Calculated properties

TaVN2 [P-6, hexagonal]; DFT-LDA; DOS within ~0.4 eV of E_F 0.288 states/eV per atom
CsRb3H4Po4 [Imm2, orthorhombic]; DFT (PBEsol); DOS within ~0.4 eV of E_F 0.430 states/eV per atom; ΔE_mix vs. Amm2 RbHPo and Amm2 CsHPo 2.130 meV per atom
Zr2VC3 [P4/mmm, tetragonal]; OFR2; DOS within ~0.4 eV of E_F 0.394 states/eV per atom
HfSnSe2Te2 [C2/m]; HSE06+D3(BJ); DOS within ~0.4 eV of E_F 0.118 states/eV per atom
YMg3Pt4Sb4 [P-43m, cubic]; TPSS (remark: doubtful); DOS within ~0.4 eV of E_F 0.357 states/eV per atom
Ti3GaN [Pm-3m, cubic]; optB88-vdW; DOS within ~0.4 eV of E_F 1.115 states/eV per atom
WIn2AsO8 [Cmmm, orthorhombic]; DFT (PBEsol); DOS within ~0.4 eV of E_F 0.104 states/eV per atom; modulus of rigidity (Hill average) 79.55 GPa; Young's modulus (Voigt–Reuss–Hill average) 205.1 GPa; Hill-averaged Poisson ratio 0.289; longitudinal sound speed in the polycrystalline material 6.087 km s⁻¹; aggregate shear-wave velocity V_S 3.315 km s⁻¹
Ti2Zr2BiSb [Cmcm, orthorhombic]; DFT-LDA; DOS within ~0.4 eV of E_F 1.061 states/eV per atom